First-principles data

Task: estimate the rev-vdW-DF2 result for the surface reaction CHNH_ads → CNH_ads + H_ads on single-crystal Ru(0001) (remark: not checked against measurements).
Answer: reaction energy (each species adsorbed separately) 0.05 eV

Q: What does rev-vdW-DF2 give for the reaction H2O* + O* → 2 OH* on Mo(321) (remark: not checked against measurements)?
A: The reaction energy (each species adsorbed separately) is -0.94 eV.

Task: estimate the ωB97M-V//r²SCAN+rVV10 result for the reaction Ga(CH3)3(g) → Ga(CH3)2* + CH3* (dissociative adsorption; Ga(CH3)2 goes to the N atom and CH3 to the Ga atom) at two bonded surface atoms (bare Ga and bare N) on clean GaN (11$\bar{2}$0) (slab model with a 1.14 nm² lateral cell) (remark: not checked against measurements).
Answer: reaction energy (from the separated reactants to the product) -2.16 eV

Q: What does optB88-vdW//rev-vdW-DF2 give for the reaction Rh(acac)(CO)2* + H* → Rh(CO)2* + Hacac* on Rh(211) (Hacac: acetylacetone (enol), acac: acetylacetonate) (remark: this method puts whole depositions too far uphill)?
A: The reaction energy (each species adsorbed separately) is 0.05 eV.